r2SCAN+rVV10 run on clean (110) surface of molybdenum, reaction CH3S* → CH3* + S* at a full inhibitor layer of methanethiol (bound by MeSH → CH3S* + ½ H2; 7.8 per nm²), simulation cell cross-section 1.54 nm² finished: dTS(S–C) of the bond cleaved in the reaction = 2.15 angstrom, lower bound on the saddle-point imaginary frequency = 338 cm-1, zero-point correction to the energy barrier (ΔZPE‡) = -0.06 eV
r2SCAN+rVV10 run on clean (111) surface of copper, reaction C8H17S* → C8H17* + S* at a full inhibitor layer of 1-octanethiol (bound by OctSH → C8H17S* + ½ H2; 6.1 per nm²), simulation cell cross-section 1.48 nm² finished: dTS(S–C) of the bond cleaved in the reaction = 2.64 angstrom, lower bound on the saddle-point imaginary frequency = 147 cm-1, zero-point correction to the energy barrier (ΔZPE‡) = -0.06 eV